Computed values

LaLu5ScAlO12 (Cm, #8) by DFT (PBEsol) (remark: doubtful) => harmonic mean of the directional hole effective masses 2.557 m₀
Mg4H7F (Amm2, #38) by DFT (PBEsol) => unit-cell edge length a 6.035 Å, length of lattice vector b 6.334 Å, unit-cell parameter c 6.405 Å
mercury sulfide (P6_3mc, #186), point defect F_S (site 1 of 3), 1 in 18 by DFT (PBEsol) => calculated energy of the lowest unoccupied state relative to the highest occupied state 0.000 eV
Co2GeSi (P2_1, #4), (1 0 0)-oriented surface, 13.6 Å film by DFT (PBE) => average distance from each atom to its closest neighbor 2.341 Å, separation of the film's two opposite outermost atomic planes 12.34 Å, shortest interatomic distance 2.286 Å